DFT results

r²SCAN gives TiCu (P-6m2) (at 1.5 GPa) a theoretical bandgap of 0.00 eV.
PBE predicts that Hf3TiO8 (Immm) has a theoretical bandgap of 2.53 eV.
PBEsol gives scandium orthoaluminate (Cm) (lattice parameters set to InAlO3 values) a theoretical bandgap of 4.19 eV.
PBE predicts that ScGa3Al2N6 (P3m1) has a theoretical bandgap of 2.43 eV.